First-principles data

## InB2N3 in C2/m
rev-vdW-DF2 results
E_form: -0.45 eV/atom

## MnAu2 in I4/mmm
PBE results
E_form: -0.13 eV/atom

## WNb3STe7 in Pm
r2SCAN+rVV10 results
E_form: -0.44 eV/atom

## Co3Bi2S2 in C2/m
PBE results
E_form: -0.24 eV/atom

## InS in P63mc
PBE results
E_form: -0.34 eV/atom
measured: InS (Pnnm): formation enthalpy = -138.1 kJ/mol (298.15 K)

## PbTiO3 in Amm2
PBE results
E_form: -2.32 eV/atom
measured: PbTiO3 (P4mm): formation enthalpy = -1195 kJ/mol, or -2.4765 eV/atom (298 K)

## rubidium erbium iron arsenide RbErFe4As4 in Cmmm
PBE results
E_form: -0.29 eV/atom

## GeSb2Se4 in R3m
r2SCAN results
remark: doubtful: it includes the strain energy of another functional's geometry
E_form: -0.22 eV/atom

## Zr2Pb4C3Ge3 in P3m1
LDA results
remark: doubtful: it includes the strain energy of another functional's geometry
E_form: 0.65 eV/atom

## magnesium cadmium zinc oxide MgCdZn2O4 in R3m
PBEsol results
E_form: -1.62 eV/atom

## indium gallium aluminum antimonide InGa2Al2Sb5 in Imm2
LDA results
remark: doubtful: it includes the strain energy of another functional's geometry
E_form: -0.11 eV/atom

## CoPd3SiGe3 in Pm
AM05 results
E_form: -0.45 eV/atom

## La-Ga compound LaGa6 in Pm-3m
r2SCAN+rVV10 results
E_form: 0.22 eV/atom

## zirconium orthogermanate in P-4m2
PW91 results
E_form: -2.37 eV/atom

## hafnium tantalum titanium oxide Hf2TaTiO8 in Pmm2
r2SCAN results
remark: doubtful: it includes the strain energy of another functional's geometry
E_form: -3.35 eV/atom

## RuAg4 in P-1
PBEsol results
remark: not the ground state
E_form: 0.43 eV/atom